Calculated properties

An inhibitor layer of bis(dimethylamino)dimethylsilane (bound by SiMe2(NMe2)2 + H* → SiC4H12N* + C2H7N) on amorphous SiO₂ with 4.1 OH/nm² (1.45 nm² cell) was studied in optB88-vdW//r2SCAN+rVV10 (remark: r2SCAN+rVV10 missed its lab check on layers' densities and losses; one patch of a glass that a learned potential made; the slab has a lower form), where its reaction energy per additional molecule on increasing the coverage from 0 to 0.7 nm⁻² equals -1.56 eV, its reaction energy per additional molecule on increasing the coverage from 0.7 to 1.4 nm⁻² equals -0.88 eV, its reaction energy per additional molecule on increasing the coverage from 1.4 to 2.1 nm⁻² equals -1.31 eV and its reaction energy per additional molecule on increasing the coverage from 2.1 to 2.8 nm⁻² equals -0.64 eV.
A vacant N site (Vac(N)) in β-trisilicon tetranitride (charge -2, spin 1/2, on the N site with 3 Si at a mean 1.74 Å, about Cs symmetry, nucleus: N with 3 Si at 1.71 to 1.81 Å, 3.79 Å from the atom with the most spin, mean of 2 alike) was studied in PBEsol on HSE06 geometries, where its ¹⁴N isotropic hyperfine coupling constant equals 3.09 MHz, its ¹⁴N anisotropic hyperfine constant b (A∥ = a + 2b) equals 0.36 MHz, its ¹⁴N nuclear quadrupole coupling constant equals -2.20 MHz and its site spin magnetisation (Voronoi-cell integration) equals 0.013 electrons.
Within PBEsol on rescaled r2SCAN geometries (VASP), S substituting for Sb at an intrinsic stacking fault (ISF) on (111) in aluminium antimonide (AlSb) (F-43m, No. 216) (charge +1, relative to its site in the bulk on the polar fault's lower-energy side) (remark: not checked against measurements; uncertain by about 0.005 eV from the potential step across the fault) is found to have an E_site (hexagonal stacking, 0.5 Å from the fault midplane toward the anion face) of 0.002 eV and a site energy at 3.1 Å from the fault center toward the cation face (hexagonal stacking) of 0.002 eV.
the elementary step CH₃NH* → CH₂NH* + H* on the Al-terminated (110) surface of γ-TiAl was studied in RPBE//rev-vdW-DF2 (remark: not checked against measurements), where its ΔEr (each adsorbed species calculated separately) equals 0.72 eV.